Simulation summary

zirconium molybdenum nitride (Zr4MoN4) in I4/m; SOGGA; mean atomic volume 12.4 Å3/atom
Ti3Mo5 in P4/mmm, +1.2% biaxial strain in the (110) plane; HSE03; mean atomic volume 15.7 Å3/atom
Hf4AuCu2Ga intermetallic in R-3m; SOGGA; mean atomic volume 17.2 Å3/atom
Ni3PdZr2HfAs4 in Pm; r2SCAN meta-GGA; mean atomic volume 16.5 Å3/atom
MgSbAlTe4 in I-4; DFT (PBEsol); mean atomic volume 33.2 Å3/atom
Ti4ZnRh intermetallic in P4/nmm, uniaxial [110] strain of -0.75%; PET-OMAD-S (machine-learned potential); mean atomic volume 15.3 Å3/atom
In4ZrTe4 in P-1, -1% uniaxial strain along [001]; N12; mean atomic volume 30.0 Å3/atom
CeYLi4In2 intermetallic in P4/mmm; DFT (PBEsol); mean atomic volume 20.0 Å3/atom